Simulation summary

TiTaNb (space group I4mm) | PBEsol | formation energy: 0.05 eV per atom